Computed values

Cu2 Hg1 Se1 Te3 Ti1 [#8]
functional: hybrid DFT (HSE06)
calculated VBM–CBM gap: 0.6 eV

La3 Lu1 O9 Sc2 [#156], -2% biaxial strain parallel to (0001)
functional: DFT-PBEsol
strain energy E_s: 9.144 meV/atom
half-trace of the in-plane stress tensor (compression negative): -5.308 GPa

Bi2 Ca1 O6 Sn1 [#146]
functional: DFT (r2SCAN)
remark: doubtful
hole conductivity effective mass (directional harmonic mean): 8.397 m_0

Co2 Si3 V1 [#160], +1.5% strain applied along the [0001] axis
functional: DFT (r2SCAN)
lattice parameter along the a axis: 3.729 Å
c-axis lattice parameter: 19.35 Å
crystallographic density D_x: 5.411 g/cm3
mean nearest-neighbour distance: 2.308 Å
shortest Si–X distance (X in the first shell): 2.308 Å
longest Si–neighbour distance in the first coordination sphere: 2.758 Å

Ac2 O4 Zn1 [#139]
functional: hybrid DFT (HSE06)
calculated VBM–CBM gap: 2.3 eV

Cu2 Ge1 Hg1 Se3 Te1 [#8], +3.6% strain applied along the [010] axis
functional: hybrid DFT (HSE06)
remark: doubtful
calculated VBM–CBM gap: 0.3 eV

Ag3In4Sn [P4mm]
functional: TPSS
remark: doubtful
N(E) within ~0.2 eV of E_F: 0.361 states/eV per atom

Nb5 Pd1 Ta1 Ti1 [#71], +1.2% strain applied along the [100] axis
functional: PET-MAD-S 1.6 (machine-learned potential)
volume: 17 Å3/atom